Crystal; Space group; Case; Method; Remark; Result
Pt₂SSe₃; Cm, no. 8; -; revPBE; -; density of states within about 0.2 eV of the Fermi energy 0.179 states/eV per atom
In₃Al₃SbP₂As₃; P31m, no. 157; (101̄0) facet, 18.6 Å thin film; GGA-PBEsol; -; "mean distance to the closest neighbouring atom 2.465 Å; film thickness (nucleus to nucleus) 17.52 Å; min. internuclear distance 2.311 Å"
RuGe2; Fm-3m; (111) surface, 6.8 Å film; GGA-PBEsol; -; "mean distance to the closest neighbouring atom 2.478 Å; film thickness (nucleus to nucleus) 4.770 Å; min. internuclear distance 2.469 Å"
barium fluorogermanate (BaGeF₆); R3̄m, no. 166; (112̄0) facet, 7.5 Å thin film; vdW-DF-cx; doubtful: it includes the strain energy of another functional's geometry; E_surf 0.4 J/m^2
W₂Mo₂S₅Se₃; Pm, no. 6; -; HSE; -; "calculated maximum gap around the Fermi energy 1.317 eV; calculated E_LUMO − E_HOMO 1.317 eV"
chalcopyrite InGaP₂; -; (1 1 0) facet, 8.0 Å thin film; SevenNet-l3i5 (machine-learned potential); -; E_surf 0.6 J/m^2
SnSiC2; P63mc; -; PBE0; -; "calculated maximum gap around the Fermi energy 3.222 eV; calculated E_LUMO − E_HOMO 3.222 eV"
tantalum tetratelluride (TaTe₄); P4/mcc, no. 124; -; GGA-PBE; -; ΔHf -0.3 eV atom⁻¹
PdIrGe; Pm, no. 6; -; GGA-PBEsol; -; density of states within about 0.4 eV of the Fermi energy 0.599 states/eV per atom
Sn₂PtS₃Se₃; Cm, no. 8; 2D sheet, 2-layer slab; r²SCAN+rVV10; doubtful; conduction band minimum below the vacuum level 4.7 eV
Ga2O3; Ia-3; H substituting for O, 1 in 24; r²SCAN; -; "unit cell dimension a 9.313 Å; average bond length at the dopant site (4 nearest neighbors) 2.113 Å; lattice volume change on a per-atom basis 1.582 %"
La₂YLuO₆; P3m1, no. 156; (112̄0) facet, 5.7 Å thin film; GGA-PBE; doubtful: the cell's symmetry or starting geometry may have kept it from a lower structure; E_vac − E_VBM 3.9 eV
Ba₃GeO₅; I4/mcm, no. 140; neutral vacancy on the O sublattice (V_O) (next to 1 Ge), 36-atom supercell, elemental reference states; MACE-MPA-0 (machine-learned potential); -; E_form 4.2 eV
HfSn₂S₅Se; Cm, no. 8; -; PET-OMat-S+D3(BJ) (machine-learned potential); -; "Voigt–Reuss–Hill shear modulus 21.56 GPa; Young's modulus (Voigt–Reuss–Hill average) 54.10 GPa; Poisson's ratio (Voigt–Reuss–Hill average) 0.255"
In₅GaAs₂PSb₃; Pm, no. 6; -; PET-MAD-S 1.6 (machine-learned potential); -; ΔHf -0.3 eV atom⁻¹
zinc-blende boron monophosphide; -; Ge substituting for P (Ge_P), 1/27 substitution; GGA-PBE; doubtful: the moment doesn't fit the electron count, so bands are partly filled on this k-mesh; "net spin magnetization integrated over the cell 0.690 Bohr magnetons; largest on-site spin moment 0.059 Bohr magnetons"